{"formula": "Sn4InSb3Se10", "sg": "Pm", "xc": "PBEsol", "ΔE_mix vs. Cm Sn2Sb2Se5 and Cm Sn2In2Se5 [meV per atom]": 4.657}